Computed values

r2SCAN+rVV10 predicts that the reaction AsH3(g) → AsH2* + H* (dissociative adsorption; AsH2 goes to the Ga atom and H to the Sb atom) at two bonded surface atoms (bare Ga and bare Sb) on clean (110) surface of GaAs (1.35 nm² cell) has a As-Ga distance at the transition state (a bond that the reaction forms) of 2.58 Å, a H-Sb distance at the transition state (a bond that the reaction forms) of 2.10 Å, a As-H distance at the transition state (a bond that the reaction breaks) of 2.09 Å and a lower bound on the transition state's imaginary frequency of 583 cm-1. optB88-vdW//rev-vdW-DF2 gives the dissociation of Mo(NH2)(PF3)5* into Mo(PF3)5* and NH2* on Mo/N-terminated β-Mo2N(001) (remark: the same calculation in rev-vdW-DF2 missed its lab check; further bonds break past the saddle) an activation barrier from the adsorbed reactant of 0.55 eV. r2SCAN+rVV10 predicts that a single Mo adatom on the Al(111) surface whose outermost layer is one-quarter Si (remark: the added element's arrangement is assumed) has a distance to the nearest Al atom (at the easiest hop's saddle) of 2.53 Å, a height above the clean surface's outermost atom (at the easiest hop's saddle) of 1.90 Å and a magnitude of its Hirshfeld spin moment (at the easiest hop's saddle) of 3.23 μB. harmonic transition-state theory on optB88-vdW//rev-vdW-DF2 gives the reaction SiCH3* → CH3* + Si* on Si-terminated Mo5Si3(110) (remark: the same calculation in rev-vdW-DF2 missed its lab check on barriers; a much lower path may exist) a log10 of the forward rate constant in s⁻¹ (200 °C) of -3.5, a log10 of the forward rate constant in s⁻¹ (300 °C) of -0.8, a log10 of the forward rate constant in s⁻¹ (400 °C) of 1.2 and a log10 of the backward rate constant in s⁻¹ (300 °C, per site at unit coverages) of 5.4. r2SCAN+rVV10 predicts that the reaction Sn-O + H2O → Sn-OH + H-O of one molecule with one Sn-O bond in amorphous SnO2 network (at one 1.93 Å bond picked for a low transition state, with the attacked Sn bonded to 5 O, and the leaving O to 2 Sn at an angle of 128° to the bond, in the product) (remark: a learned potential made the glass; other bonds change too; the attacked bond doesn't fully break) has a distance from the attacked Sn to the leaving O of 2.08 Å, a distance from the attacked Sn to the molecule's O of 2.05 Å, a distance from the molecule's O to the transferred H of 3.36 Å and a distance from the leaving O to the transferred H of 0.98 Å. HSE06+D3(BJ) gives a NH-decorated O vacancy near the interface of amorphous HfO2 on a WS2 monolayer (1.1 Å into the amorphous HfO2 from interface 1) (remark: one site in one model; one charge is only metastable; the glass itself may hold the carrier; the passivant doesn't stay bonded at the defect; this method missed its lab check) a transition level above valence band of monolayer WS2 (+3/+2) of -0.72 eV. harmonic transition-state theory on RPBE//rev-vdW-DF2 gives the reaction Si2H6* → 2 SiH3* on Si-terminated NiSi2(111) precovered with 15.6 Ni per nm² (1.15 nm² cell) (remark: the surface itself rearranges) a log10 of the backward rate constant in s⁻¹ (300 °C, per site at unit coverages) of 1.8 and a log10 of the reaction probability per collision from the gas (300 °C) of 0.0. DD-PBE0 on r2SCAN geometries gives Al interstitial in a-GeS2 (charge +3, Fermi level at mid-gap, mean over cells' lowest sites) (remark: not checked against measurements; a learned potential made the glass; the guest binds to a flaw of the glass in some cells) a solution energy (against a free Al atom) of -2.71 eV.